| Formula | Space group | Functional | Calculated band gap [eV] |
|---|---|---|---|
| tetragonal O6 Ra1 Sr1 Ti2 | P4/mmm, no. 123 | r2SCANh | 3.03 |